Simulation summary

At the HSE06 hybrid DFT level, orthorhombic Ba2BeBi2 (Ibam, #72) shows a calculated band gap of 0.77 eV.
According to r2SCAN meta-GGA, tetragonal Mg2Ru2U (I4/mmm, #139) has a calculated band gap of 0.00 eV.
At the DD-r2SCANH with spin-orbit coupling level, rhombohedral Na4O12Si3Sn2 (R-3c, #167) shows a calculated band gap of 7.44 eV.
At the DD-r2SCANH with spin-orbit coupling level, tetragonal Br4Cs2Pb (I4/mmm, #139) shows a calculated band gap of 3.04 eV.